Computed values

With r2SCAN+rVV10, we obtain for Bi2CaO4 (space group C2/m) a volumetric mass density of 7.33 g/cm³, an energy above the convex hull of competing phases of 24 meV per atom and a cohesive energy (E_coh) of 4.57 eV atom⁻¹.

With r2SCAN, we obtain for Ga2GeNa2S6 (space group Fdd2) a volumetric mass density of 2.86 g/cm³, an energy above the convex hull of competing phases of -28 meV per atom and a cohesive energy (E_coh) of 3.64 eV atom⁻¹. Experimentally, Ga2GeNa2S6 (Fdd2) has a density of 2.944 g/cm³ (orthorhombic, from X-ray cell).

With r2SCAN+D4, we obtain for GaGeTe (space group R-3m) a volumetric mass density of 5.37 g/cm³ and an energy above the convex hull of competing phases of -3 meV per atom. In the lab, it shows a density of 5.46 g/cm³ (rhombohedral, calculated from lattice parameters, X-ray).

With r2SCAN, we obtain for B6Fe21Mn2 (space group Fm-3m) a volumetric mass density of 7.35 g/cm³, an energy above the convex hull of competing phases of 52 meV per atom, a cohesive energy (E_coh) of 5.00 eV atom⁻¹ and an electronic density of states at the Fermi level N(EF) of 0.69 per eV per atom.

With r2SCAN, we obtain for Sr2Cu2HfSe5 (space group C2/m) a volumetric mass density of 6.22 g/cm³, an energy above the convex hull of competing phases of 12 meV per atom and a cohesive energy (E_coh) of 4.50 eV atom⁻¹.

With r2SCAN, we obtain for OsTm3 (space group Pnma) a volumetric mass density of 11.58 g/cm³ and an electronic density of states at the Fermi level N(EF) of 0.61 per eV per atom.

Calculations on V3Zn (space group Pm-3n) with r2SCAN yield a volumetric mass density of 6.57 g/cm³, an energy above the convex hull of competing phases of 27 meV per atom, a cohesive energy (E_coh) of 3.89 eV atom⁻¹ and an electronic density of states at the Fermi level N(EF) of 1.12 per eV per atom.

With r2SCAN, we obtain for beta-AgGaO2 a volumetric mass density of 6.39 g/cm³, an energy above the convex hull of competing phases of 89 meV per atom and a cohesive energy (E_coh) of 4.18 eV atom⁻¹.